Computed values

- CdMg3SSeTe2 [Pmm2, #25]: DFT-PBEsol electron band mass 0.18 m_0
- monoclinic WMoTe<sub>4</sub> [C2/m]: DFT-PBEsol (remark: doubtful) electron band mass 0.46 m_0
- Cd9ZnHg2S12 [Cm]: DFT-PBE electron band mass 0.11 m_0
- trigonal PbCdSSe [P3m1]: DFT (r2SCAN) electron band mass 0.28 m_0
- 2H-CdI<sub>2</sub> [P-3m1]: DFT-PBE electron band mass 0.45 m_0
- K2BiNbO6 [Fm-3m]: revTPSS electron band mass 0.24 m_0
- monoclinic Mg<sub>3</sub>ZnCd<sub>2</sub>Te<sub>6</sub> [Cm]: GLLB-SC electron band mass 0.14 m_0
- Zn<sub>3</sub>PbSi<sub>2</sub>Cl<sub>18</sub>, free-standing 2D crystal: DFT-PBEsol electron band mass 1.89 m_0